Calculated properties

## tetragonal PaRb$_{2}$I$_{5}$Cl (I4mm)
r²SCAN+rVV10 results
Cl quadrupolar coupling magnitude: 1.37 MHz
maximum chlorine nuclear quadrupole resonance (NQR) frequency: 0.686 MHz

## tetragonal Ga$_{4}$Au$_{3}$Ca$_{2}$Ge (P$\bar{4}$m2)
r²SCAN results
ΔH$_{f}$: -0.55 eV per atom